Simulation summary

FeRhPtZn (F-43m) by r2SCAN → interband ε2 (0.5 eV) 25, interband ε2 (0.75 eV) 18, interband ε2 (1 eV) 16, interband ε2 (1.25 eV) 21, interband ε2 (1.5 eV) 26, interband ε2 (2 eV) 23
rhombohedral Sn$_{10}$PtPd$_4$ (R$\bar{3}$m) by r2SCAN → interband ε2 (3 eV) 12, interband ε2 (5 eV) 6.9
cubic Cr$_4$CoCuS$_8$ (F$\bar{4}$3m) by r2SCAN → interband ε2 (3 eV) 8.1, interband ε2 (5 eV) 6.3
tetragonal PtLaGe (I4$_1$md) by r2SCAN → interband ε2 (3 eV) 12, interband ε2 (5 eV) 9.3
orthorhombic Al$_3$Ru$_2$La (Cmcm) by r2SCAN → interband ε2 (0.5 eV) 78, interband ε2 (0.75 eV) 57, interband ε2 (1 eV) 38, interband ε2 (1.25 eV) 28, interband ε2 (1.5 eV) 23, interband ε2 (2 eV) 13
orthorhombic ZnCuHf (Immm) by r2SCAN → interband ε2 (0.5 eV) 28, interband ε2 (0.75 eV) 20, interband ε2 (1 eV) 23, interband ε2 (1.25 eV) 24, interband ε2 (1.5 eV) 22, interband ε2 (2 eV) 22
tetragonal Mo$_4$Nb$_5$Ta (P4/mmm) by r2SCAN → interband ε2 (3 eV) 20, interband ε2 (5 eV) 21
orthorhombic PdTh (Pnma) by r2SCAN → interband ε2 (3 eV) 10, interband ε2 (5 eV) 10
monoclinic Y$_6$SiP$_2$S$_3$ (C2/m) by r2SCAN → interband ε2 (3 eV) 6.4, interband ε2 (5 eV) 6.8
tetragonal BiLa$_2$NF (I$\bar{4}$m2) by r2SCAN → interband ε2 (0.5 eV) 2.6, interband ε2 (0.75 eV) 0.83, interband ε2 (1 eV) 0.82, interband ε2 (1.25 eV) 1.3, interband ε2 (1.5 eV) 1.1, interband ε2 (2 eV) 1.3
monoclinic NiNb$_2$Se$_4$S$_2$ (C2/m) by r2SCAN+rVV10 → interband ε2 (3 eV) 9.0, interband ε2 (5 eV) 11
orthorhombic CeSi (Pnma) by r2SCAN → interband ε2 (3 eV) 15, interband ε2 (5 eV) 9.1
orthorhombic BiPdSb (Pmn2$_1$) by r2SCAN+rVV10 → interband ε2 (3 eV) 13, interband ε2 (5 eV) 4.6
rhombohedral Al$_2$Mg$_{15}$La$_2$ (R$\bar{3}$m) by r2SCAN → interband ε2 (3 eV) 11, interband ε2 (5 eV) 1.9
Ir2GaAl3 (Pmc21) by r2SCAN → interband ε2 (3 eV) 15, interband ε2 (5 eV) 13
tetragonal PdNiSrSb$_2$ (P4/nmm) by r2SCAN → interband ε2 (0.5 eV) 67, interband ε2 (0.75 eV) 39, interband ε2 (1 eV) 26, interband ε2 (1.25 eV) 14, interband ε2 (1.5 eV) 11, interband ε2 (2 eV) 7.2